Crystal & Space group & System & Theory & Remark & Result \\
\hline
bare Cu(111) slab & - & surface Cu atom (bonded to 9 Cu, and to C of the adsorbate; level with the adsorbate-free surface's top heavy atom) beside the adsorbed product of the step C5H5* → C5H4* + H* (earlier: Cp is adsorbed alone), coverage 1.14 × 10¹⁴ cm⁻² & r2SCAN on r2SCAN+rVV10 geometries & the product may have lower forms & atoms-in-molecules (AIM) charge on Cu in the ground state 0.14 e; Cu Bader charge (core-hole state, incl. hole charge) 0.63 e \\
Ta4N3 & I4/mmm & Cu migration by the interstitial mechanism, vacancy-ordered rock-salt structure & DFT-r2SCAN & - & Bader charge on Cu at the saddle point -0.85 e; Cu magnetic moment at the saddle point 0 μB; relaxation volume at the saddle point 15.7 Å3; nearest copper-tantalum distance at the transition state 2.16 angstrom; nearest copper-nitrogen distance at the transition state 2.72 angstrom \\
osmium & P6$_{3}$/mmc, no. 194 & Cu substituting for Os at the I2 intrinsic stacking fault on (0001) & DFT-r2SCAN & - & net atomic charge of Cu from Bader analysis, site nearest the fault plane 0.21 e; nearest-neighbor distance of Cu on the site nearest the fault plane 2.707 angstrom; copper Bader net charge away from the fault (bulk-like site) 0.21 e; distance between Cu and its closest neighboring atom, far from the fault 2.687 angstrom; relaxation volume far from the fault -1.4 Å3 \\
trimolybdenum silicide & Pm$\bar{3}$n, no. 223 & Cu$_{\mathrm{Si}}$ & DFT-r2SCAN & - & net Bader charge of copper -0.48 e; local magnetic moment on Cu 0 μB; relaxation volume -0.1 Å3; nearest Cu–Mo separation 2.73 angstrom \\
bare Cu2O(111) & - & surface Cu atom (bonded to O, and to N of the adsorbate; 0.4 Å below the adsorbate-free surface's top heavy atom) beside reacted SiH3(NiPr2) (split into C6H16NSi (on Cu and O) and H (on Cu)), coverage 0.81 per nm² & r2SCAN on r2SCAN+rVV10 geometries & another termination may be more stable; the surface is metastable, as it has a lower form; includes a rearrangement of the slab; other products may be lower & atoms-in-molecules (AIM) charge on Cu in the ground state 0.54 e; Cu Bader charge (core-hole state, incl. hole charge) 1.11 e \\